DFT results

Ir2MoSi in P4/mmm, #123 by r²SCAN -> DOS(EF) 0.24 per eV per atom
Nb4MoRu3 in Pmmm, #47 by r²SCAN -> DOS(EF) 0.88 per eV per atom
Ca3La3Pt4 in Amm2, #38 by r²SCAN -> DOS(EF) 0.73 per eV per atom
YMgSi2 in I41/amd, #141 by r²SCAN -> DOS(EF) 0.26 per eV per atom
Th5Sc3 in P4/mmm, #123 by r²SCAN -> DOS(EF) 1.28 per eV per atom
Y4CoAl in C2/c, #15 by r²SCAN -> DOS(EF) 0.76 per eV per atom
Ra3Np2N6 in I4/mmm by r²SCAN -> DOS(EF) 0.56 per eV per atom
TiNbIn in C2/m, #12 by r²SCAN -> DOS(EF) 0.72 per eV per atom
Ba4AgIn3 in P4/mmm, #123 by r²SCAN -> DOS(EF) 0.71 per eV per atom
BaPdGe3 in Cmcm, #63 by r²SCAN -> DOS(EF) 0.31 per eV per atom
Ca6RhAu2 in P-62m by r²SCAN -> DOS(EF) 0.39 per eV per atom
ScCoGa4 in Cmcm by r²SCAN -> DOS(EF) 0.33 per eV per atom